DFT results

- reaction [Sn(H2O)5]²⁺ + HPO4²⁻ ⇌ [Sn(HPO4)(H2O)3] + 2 H2O in aqueous solution, ligand, in any protonation state: phosphate: r2SCAN-D4/SMD//B3LYP-D4 with no outer waters (remark: the same calculation in ωB97M-V/SMD missed its lab check; the method's mean absolute error on like measurements is 8.8 log units) log10 of the stability constant at 25 °C 21.8
- the aqueous equilibrium [GaF2(H2O)4]⁺ + F⁻ ⇌ [GaF3(H2O)3] + H2O: LC-ωPBE-D3(BJ)/SMD//B3LYP-D4 with no outer waters (remark: the same calculation in ωB97M-V/SMD missed its lab check; the method's mean absolute error on like measurements is 8.8 log units) log10 of the stability constant at 25 °C 16.7
- formation of [Al(HO2)3(H2O)3] from [Al(HO2)2(H2O)4]⁺ and HO2⁻ in aqueous solution with loss of H2O, ligand, in any protonation state: peroxide: PBE0-D3(BJ)/SMD//B3LYP-D4 with 12 explicit outer waters (remark: the same calculation in ωB97M-V/SMD missed its lab check; the method's mean absolute error on like measurements is 2.2 log units) log10 of the stability constant at 25 °C 4.0
- aqueous equilibrium [Cu(NH3)2]⁺ + NH3 ⇌ [Cu(NH3)3]⁺: ωB97M-V/C-PCM//B3LYP-D4 with no outer waters (remark: the same calculation in ωB97M-V/SMD missed its lab check) log10 of the stability constant at 25 °C 0.7
- replacement of H2O by Cl⁻ in aqueous [CrCl5(H2O)]²⁻ to form [CrCl6]³⁻: PBE0-D3(BJ)/SMD//B3LYP-D4 with no outer waters (remark: the same calculation in ωB97M-V/SMD missed its lab check; the method's mean absolute error on like measurements is 8.8 log units) log10 of the stability constant at 25 °C -4.4
- ligand substitution in aqueous medium according to [Cu(H2O)4]⁺ + C2H4NO2⁻ → [Cu(C2H4NO2)(H2O)] + 3 H2O, ligand, in any protonation state: glycinate: ωB97M-V/C-PCM//B3LYP-D4 with no outer waters (remark: the same calculation in ωB97M-V/SMD missed its lab check) log10 of the stability constant at 25 °C 12.8
- reaction [Ni(H2O)6]²⁺ + C3H2O4²⁻ ⇌ [Ni(C3H2O4)(H2O)4] + 2 H2O in aqueous solution, ligand, in any protonation state: malonate: PBE0-D3(BJ)/SMD//B3LYP-D4 with no outer waters (remark: the same calculation in ωB97M-V/SMD missed its lab check; the method's mean absolute error on like measurements is 8.8 log units) log10 of the stability constant at 25 °C 14.9
- [Cu(H2O)4]⁺(aq) + C4H5NO4²⁻(aq) ⇌ [Cu(C4H5NO4)(H2O)]⁻(aq) + 3 H2O, ligand, in any protonation state: L-aspartate: PBE0-D3(BJ)/SMD//B3LYP-D4 with 12 explicit outer waters (remark: the same calculation in ωB97M-V/SMD missed its lab check; the method's mean absolute error on like measurements is 2.2 log units) log10 of the stability constant at 25 °C 10.9
- binding of the C2H3O3⁻ anion to [Ni(H2O)6]²⁺ yielding [Ni(C2H3O3)(H2O)4]⁺ + 2 H2O in water, ligand, in any protonation state: glycolate: PBE0-D3(BJ)/SMD//B3LYP-D4 with no outer waters (remark: the same calculation in ωB97M-V/SMD missed its lab check; the method's mean absolute error on like measurements is 8.8 log units) log10 of the stability constant at 25 °C 7.0
- complexation reaction [Ru(H2O)6]³⁺ + C2H6O2 = [Ru(C2H6O2)(H2O)4]³⁺ + 2 H2O in water, ligand, in any protonation state: ethylene glycol: r2SCAN-D4/SMD//B3LYP-D4 with 12 explicit outer waters (remark: the same calculation in ωB97M-V/SMD missed its lab check; the method's mean absolute error on like measurements is 1.9 log units) log10 of the stability constant at 25 °C 1.5
- formation of the neutral aqueous complex [TiCl4(H2O)2] from [TiCl3(H2O)3]⁺ and Cl⁻ with release of H2O: ωB97M-V/C-PCM//B3LYP-D4 with no outer waters (remark: the same calculation in ωB97M-V/SMD missed its lab check) log10 of the stability constant at 25 °C 10.4
- [Ag(H2O)4]⁺(aq) + S2O3²⁻(aq) ⇌ [Ag(S2O3)(H2O)]⁻(aq) + 3 H2O, ligand, in any protonation state: thiosulfate: r2SCAN-D4/SMD//B3LYP-D4 with 12 explicit outer waters (remark: the same calculation in ωB97M-V/SMD missed its lab check; the method's mean absolute error on like measurements is 1.9 log units) log10 of the stability constant at 25 °C 7.6
- aqueous-phase complex formation equilibrium [Fe(H2O)6]³⁺ + HS⁻ ⇄ [Fe(HS)(H2O)5]²⁺ + H2O, ligand, in any protonation state: sulfide: PBE0-D3(BJ)/SMD//B3LYP-D4 with 12 explicit outer waters (remark: the same calculation in ωB97M-V/SMD missed its lab check; the method's mean absolute error on like measurements is 2.2 log units) log10 of the stability constant at 25 °C 6.5
- reaction [Cd(H2O)7]²⁺ + NH2OH ⇌ [Cd(NH2OH)(H2O)5]²⁺ + 2 H2O in aqueous solution, ligand, in any protonation state: hydroxylamine: ωB97M-V/SMD//B3LYP-D4 with no outer waters (remark: this method missed its lab check; the method's mean absolute error on like measurements is 8.1 log units) log10 of the stability constant at 25 °C 2.2, standard reaction Gibbs energy at 25 °C -12.4 kJ/mol
- [Ru(H2O)6]²⁺ + CH2N5⁻ = [Ru(CH2N5)(H2O)5]⁺ + H2O (aqueous), ligand, in any protonation state: 5-aminotetrazolate: PBE0-D3(BJ)/SMD//B3LYP-D4 with no outer waters (remark: the same calculation in ωB97M-V/SMD missed its lab check; the method's mean absolute error on like measurements is 8.8 log units) log10 of the stability constant at 25 °C 16.0
- the aqueous equilibrium [In(H2O)6]³⁺ + F⁻ ⇌ [InF(H2O)5]²⁺ + H2O: ωB97M-V/SMD//B3LYP-D4 with no outer waters (remark: this method missed its lab check; the method's mean absolute error on like measurements is 8.1 log units) log10 of the stability constant at 25 °C 21.0, standard reaction Gibbs energy at 25 °C -120.1 kJ/mol
- [RuF4(H2O)2] + F⁻ = [RuF5(H2O)]⁻ + H2O in water: ωB97M-V/SMD//B3LYP-D4 with no outer waters (remark: this method missed its lab check; the method's mean absolute error on like measurements is 8.1 log units) log10 of the stability constant at 25 °C 16.6, standard reaction Gibbs energy at 25 °C -94.6 kJ/mol
- aqueous-phase ligand exchange [Cu(C2O4)(H2O)4] + C2O4²⁻ → [Cu(C2O4)2(H2O)]²⁻ + 3 H2O, ligand, in any protonation state: oxalate: ωB97M-V/SMD//B3LYP-D4 with 12 explicit outer waters (remark: this method missed its lab check; the method's mean absolute error on like measurements is 1.8 log units) log10 of the stability constant at 25 °C 3.8, standard reaction Gibbs energy at 25 °C -21.6 kJ/mol
- [CoCl2(H2O)4] + Cl⁻ = [CoCl3(H2O)3]⁻ + H2O in water: r2SCAN-D4/SMD//B3LYP-D4 with no outer waters (remark: the same calculation in ωB97M-V/SMD missed its lab check; the method's mean absolute error on like measurements is 8.8 log units) log10 of the stability constant at 25 °C 4.8
- the aqueous equilibrium [Cu(H2O)4]⁺ + NO2⁻ ⇌ [Cu(NO2)(H2O)3] + H2O, ligand, in any protonation state: nitrite: r2SCAN-D4/SMD//B3LYP-D4 with 12 explicit outer waters (remark: the same calculation in ωB97M-V/SMD missed its lab check; the method's mean absolute error on like measurements is 1.9 log units) log10 of the stability constant at 25 °C 8.0
- aqueous-phase complex formation equilibrium [Ru(H2O)6]³⁺ + C7H5O2⁻ ⇄ [Ru(C7H5O2)(H2O)5]²⁺ + H2O, ligand, in any protonation state: benzoate: ωB97M-V/SMD//B3LYP-D4 with no outer waters (remark: this method missed its lab check; the method's mean absolute error on like measurements is 8.1 log units) log10 of the stability constant at 25 °C 15.7, standard reaction Gibbs energy at 25 °C -89.4 kJ/mol
- [Sc(H2O)7]^3+ + C4H4O6^2- = [Sc(C4H4O6)(H2O)4]^+ + 3 H2O (aqueous), ligand, in any protonation state: L-tartrate: PBE0-D3(BJ)/SMD//B3LYP-D4 with no outer waters (remark: the same calculation in ωB97M-V/SMD missed its lab check; the method's mean absolute error on like measurements is 8.8 log units) log10 of the stability constant at 25 °C 19.1
- [Sn(H2O)5]²⁺ + H3SiO4⁻ = [Sn(H3SiO4)(H2O)4]⁺ + H2O (aqueous), ligand, in any protonation state: silicate: LC-ωPBE-D3(BJ)/SMD//B3LYP-D4 with no outer waters (remark: the same calculation in ωB97M-V/SMD missed its lab check; the method's mean absolute error on like measurements is 8.8 log units) log10 of the stability constant at 25 °C 16.6
- the aqueous equilibrium [Zn(H2O)6]²⁺ + C2H2N3⁻ ⇌ [Zn(C2H2N3)(H2O)5]⁺ + H2O, ligand, in any protonation state: 1,2,3-triazole: ωB97M-V/C-PCM//B3LYP-D4 with no outer waters (remark: the same calculation in ωB97M-V/SMD missed its lab check) log10 of the stability constant at 25 °C 10.9
- [Co(H2O)6]^3+ + C2O4^2- = [Co(C2O4)(H2O)4]^+ + 2 H2O (aqueous), ligand, in any protonation state: oxalate: ωB97M-V/SMD//B3LYP-D4 with no outer waters (remark: this method missed its lab check; the method's mean absolute error on like measurements is 8.1 log units) log10 of the stability constant at 25 °C 29.9, standard reaction Gibbs energy at 25 °C -170.9 kJ/mol
- complex formation step Sr(H2O)9²⁺ + Cl⁻ ⇄ SrCl(H2O)7⁺ + 2 H2O in aqueous medium: ωB97M-V/SMD//B3LYP-D4 with no outer waters (remark: this method missed its lab check; the method's mean absolute error on like measurements is 8.1 log units) log10 of the stability constant at 25 °C 4.2, standard reaction Gibbs energy at 25 °C -23.9 kJ/mol
- displacement of one H2O from aqueous [In(H2O)6]³⁺ by Cl⁻ to form [InCl(H2O)5]²⁺: PBE0-D3(BJ)/SMD//B3LYP-D4 with no outer waters (remark: the same calculation in ωB97M-V/SMD missed its lab check; the method's mean absolute error on like measurements is 8.8 log units) log10 of the stability constant at 25 °C 14.8
- the aqueous equilibrium [CoF(H2O)5]⁺ + F⁻ ⇌ [CoF2(H2O)4] + H2O: PBE0-D3(BJ)/SMD//B3LYP-D4 with 12 explicit outer waters (remark: the same calculation in ωB97M-V/SMD missed its lab check; the method's mean absolute error on like measurements is 2.2 log units) log10 of the stability constant at 25 °C -1.9
- binding of the C5H7O2⁻ anion to [Sr(H2O)9]²⁺ yielding [Sr(C5H7O2)(H2O)6]⁺ + 3 H2O in water, ligand, in any protonation state: acetylacetonate: LC-ωPBE-D3(BJ)/SMD//B3LYP-D4 with no outer waters (remark: the same calculation in ωB97M-V/SMD missed its lab check; the method's mean absolute error on like measurements is 8.8 log units) log10 of the stability constant at 25 °C 8.9
- displacement of one H2O from aqueous [Rh(H2O)6]³⁺ by Cl⁻ to form [RhCl(H2O)5]²⁺: PBE0-D3(BJ)/SMD//B3LYP-D4 with no outer waters (remark: the same calculation in ωB97M-V/SMD missed its lab check; the method's mean absolute error on like measurements is 8.8 log units) log10 of the stability constant at 25 °C 17.6
- reaction [Zn(H2O)6]²⁺ + CO3²⁻ ⇌ [Zn(HCO3)(OH)(H2O)3] + 2 H2O in aqueous solution, ligand, in any protonation state: carbonate: LC-ωPBE-D3(BJ)/SMD//B3LYP-D4 with no outer waters (remark: the same calculation in ωB97M-V/SMD missed its lab check; the method's mean absolute error on like measurements is 8.8 log units) log10 of the stability constant at 25 °C 15.5
- ligand substitution in aqueous medium according to [Ag(H2O)5]⁺ + C2H3O2⁻ → [Ag(C2H3O2)(H2O)2] + 3 H2O, ligand, in any protonation state: acetate: DLPNO-CCSD(T)/CBS//B3LYP-D4 plus ωB97M-V/SMD solvation with no outer waters (remark: the same calculation in ωB97M-V/SMD missed its lab check; the method's mean absolute error on like measurements is 9.5 log units; a structure keeps a stray imaginary mode) log10 of the stability constant at 25 °C 7.5